| Crystal | Space group | Case | Functional | DOS near E$_{F}$ (about ±0.2 eV) [states/eV per atom] |
|---|---|---|---|---|
| ZrAl2Si | Cmcm | - | DFT (r2SCAN) | 0.266 |
| CuAl | P6/mmm, hexagonal | on the lattice of NiAl | r2SCAN-L | 0.272 |